First-principles data

r2SCAN+rVV10 gives the band of the skeletal bend at Mo bonded to Cl and four O (mixed with the skeletal bend at Hf bonded to seven O; one mode per cell) at the reacting site after the step MoO2Cl2 → MoO2Cl* + Cl* on clean (1̄11) facet of m-HfO₂ (1.3 nm² supercell) (remark: the product may have lower forms) a participation of the named motion in the band of 41 %.
LAK on r2SCAN geometries predicts that a Ga atom (bonded to 4 O at 1.83 to 1.88 Å) in low-density a-InGaZnO₄ model with ρ = 5.24 g·cm⁻³ (quenched sample no. 5, free of defects) (remark: such values missed their lab check; a learned potential made the glass) has a NQCC C_Q for Ga-71 of -21.6 MHz.
r2SCAN+rVV10 predicts that the etch step (*O)3Si(OH) + H2O(g) + NH3(g) → (*O)2Si(OH)2 + *OH + NH3(g) (H2O breaking the Si-O back bond, with NH3 as the proton's relay) on amorphous SiO₂ with a surface OH concentration of 4.1 × 10¹⁴ cm⁻² (Si center with Si-O distances of 1.59, 1.62, 1.64 and 1.65 Å before reaction, 1.62 Å bond cleaved, 1.45 nm² simulation cell) (remark: not checked against measurements; a better way to the gas may need less; one patch of a glass that a learned potential made; one site of one small amorphous model; the surface is metastable, as it has a lower form) has a desorption energy of the gas-phase product of 0.84 eV.